Formula	Case	Theory	Remark	Adsorption energy of the intact molecule, negative when bound [eV]
α-cristobalite SiO2(101) (Si-H coverage 4.9 nm⁻²)	(dimethylamino)trimethylsilane adsorbed, 1.63 nm² supercell	ωB97M-V//r2SCAN+rVV10	not checked against measurements	-0.49
bare W(110)	tricarbonyl(cycloheptatriene)molybdenum adsorbed, 1.13 nm² cell	optB88-vdW//r2SCAN+rVV10	not checked against measurements; the adsorbed molecule has a nearly broken bond	-5.32
a-Si3N4 surface bearing 4.3 NH2 groups and 4.3 NH groups per nm²	bis(cyclopentadienyl)dimethylhafnium adsorbed, 1.16 nm² supercell	r2SCAN+rVV10	not checked against measurements; one patch of a glass that a learned potential made; the slab has a lower form	-0.86
clean (0001) surface of ruthenium	tricarbonyl(trimethylenemethane)ruthenium adsorbed on a full inhibitor layer of butanethiol (bound by BuSH → C4H9S* + ½ H2; 5.7 per nm²), 1.57 nm² supercell	r2SCAN+rVV10	not checked against measurements	-0.40
a-Al2O3 with an OH site density of 7.2 sites/nm²	MoO2Cl2 adsorbed on a full inhibitor layer of butanoic acid (bound by nPrCOOH + OH* → C4H7O2* + H2O; 4.5 per nm²), 1.11 nm² supercell	rev-vdW-DF2//r2SCAN+rVV10	not checked against measurements; one patch of a glass that a learned potential made; the slab has a lower form	-0.41
bare Mo(110)	Mo(CO)6 adsorbed on a full inhibitor layer of 2,2,6,6-tetramethyl-3,5-heptanedione (enol) (bound by Hthd → C11H19O2* + ½ H2; 1.3 per nm²), less one molecule per cell,, 1.54 nm² cell	rev-vdW-DF2//r2SCAN+rVV10	not checked against measurements; the adsorbed molecule has taken so much charge that it has all but reacted	-4.74